First-principles data

| Compound | Space group | System | Functional | Remark | Result |
|---|---|---|---|---|---|
| InGa5Sb6 | R3 | - | PET-MAD-S 1.6 (machine-learned potential) | - | E_f -0.2 eV per atom |
| TaPt8 | I4/mmm | uniaxial [100] strain of +1.6% | GFN1-xTB (tight binding) | without LO-TO splitting | highest Γ-point phonon frequency 155 1/cm |